First-principles data

crystal, symmetry, case, theory, remark, result, experiment
V15TlS2, I4/mmm, -, DFT-r2SCAN, the magnetic order is undecided, highest magnetic moment on any atom 1.25 Bohr magnetons; volume magnetization μ_0M 0.02 T; magnitude of the spin polarisation P at the Fermi energy 5 %, -
Na3Mg4CdOF11, Pm, -, DD-r²SCANH with spin-orbit coupling, -, "smallest vertical gap relative to the band gap E_g, both from DD-r2SCANH 0.01 eV", -
rhombohedral Pd4PtCu4Zn, R3m, (11-20) face, DFT-r2SCAN, -, "r2SCAN E_ads(H2, molecular) -0.34 eV", -
rhombohedral LaAl(BO3)2, R-3, -, "r²SCAN+U ΔSCF, scaled to measurement", -, est. first 4f-to-5d transition energy of Ce(III) in absorption 3.95 eV, -
trigonal Li2HoYTe4, P-3m1, -, DFT-HSE06, 4f levels left out, calculated energy band gap 1.53 eV, -
orthorhombic SrTh3Al8, Pmmn, interstitial H atom, DFT-r2SCAN, -, H binding energy (one added atom) 0.57 eV; relaxation volume Ω_rel of an interstitial hydrogen atom -1.7 Å^3; total magnetic moment of the cell with one extra H atom relative to the pristine cell 0.00 Bohr magnetons, -
trigonal GdO, P-3m1, -, r²SCAN+rVV10, -, shear modulus of elasticity 39 GPa; elastic modulus 103 GPa, -
orthorhombic In2S3, Pbcn, -, DFT-PBEsol, -, calculated smallest valence-to-conduction band separation at the same k-point 0.51 eV, "In2S3 (β, tetragonal, spinel type, I41/amd): smallest direct gap = 2.03 eV"
MgGa2Te4, R-3m, -, r²SCAN+rVV10, -, compression modulus 30 GPa, -
orthorhombic RhBi4, Fddd, (111) face, DFT-r2SCAN, -, "r2SCAN E_ads(CH4, molecular) -0.19 eV", -
monoclinic Hg2Co12Si16O41Cl8, Cm, -, r²SCAN+U+rVV10, the magnetic order is undecided, highest magnetic moment on any atom 2.60 Bohr magnetons; volume magnetization μ_0M 0.31 T; energy of the lowest non-ferromagnetic order relative to the ferromagnetic state 0.0 meV per magnetic atom, -
tetragonal BaZn3O4, I-42m, -, r²SCAN+rVV10, -, ΔE_f -1.87 eV per atom, -
monoclinic BaCa4Si2N6, C2/c, -, DFT-r2SCAN, -, ΔE_f -1.27 eV per atom, -
tetragonal YPd5Hg2, I4/mmm, -, DFT-r2SCAN, -, mean atomic volume 17.5 Å³/atom, -
tetragonal CdIn2SnP4, I-4, -, DD-r²SCANH with spin-orbit coupling, -, calculated energy band gap 1.24 eV, -
Ni3Ga3Al, Ia-3d, (110) surface, RPBE, -, E_ad of H using RPBE -0.18 eV, -
triclinic MgGaF5, P-1, -, DFT-r2SCAN, -, density 3.80 g/cm^3; cohesion energy 4.54 eV per atom, -
orthorhombic Cu3SCl2, Imm2, (011) face, DFT-r2SCAN, -, surface energy γ 0.21 J/m², -
rhombohedral LuGaF6, R-3, -, DFT-r2SCAN, -, mean atomic volume 14.5 Å³/atom, -
trigonal MgZrCl6, P-31c, (0001) face, r²SCAN+rVV10, -, ionization energy 8.54 eV, -
cubic CaY2O4, Fd-3m, -, DFT-r2SCAN, -, shear modulus of elasticity 50 GPa; elastic modulus 131 GPa, -
triclinic BaBiO3, P-1, -, DFT-r2SCAN, -, average surface energy of the equilibrium crystal shape 0.53 J/m²; Wulff area fraction of the main facet family 24 %; flatness of the Wulff polyhedron 1.19; elongation of the equilibrium crystal shape 1.09; formation energy at a particle size of 5 nm -1.869 eV per atom, -
La2Ir2O7, Pnnm, -, DFT-r2SCAN, -, shear modulus of elasticity 69 GPa; elastic modulus 181 GPa, -
Tl4Nb4O13, F-43m, -, DFT-r2SCAN, -, magnetic moment per atom 0.10 μB per atom, -